Simulation summary

compound	system	functional	remark	density of atomic contacts across the interface between film-side Ga and electrode-side Ta [per nm²]	smallest interatomic separation between film-side Ga and electrode-side Ta [Å]	⟨d⟩ of Ga(film)–Ta(electrode) contacts [Å]	density of atomic contacts across the interface between film-side Sc and electrode-side Ta [per nm²]	smallest interatomic separation between film-side Sc and electrode-side Ta [Å]	⟨d⟩ of Sc(film)–Ta(electrode) contacts [Å]
short-circuited TaN(111)/Ga$_{0.67}$Sc$_{0.33}$N(0001)/TaN(111) capacitor with a wurtzite film and N-terminated electrodes	thickness: 8 cation planes, alloy ordering: zigzag chains of the minority cation, electrodes: B1 TaN strained to the film, model: abrupt, single-domain, interface: the one P points to	r²SCAN+rVV10	not checked against measurements; the electrode is strained by up to 6.5%; an electrode reconstructed	3.5	3.40	3.40	10.6	3.47	3.64